With MS2, we obtain for a sheet of Al4TeSeSO (remark: doubtful: it includes the strain energy of another functional's geometry) an energy of mixing from Al4TeSeS2 and Al4TeSeO2 as such sheets of 27.41 meV/atom.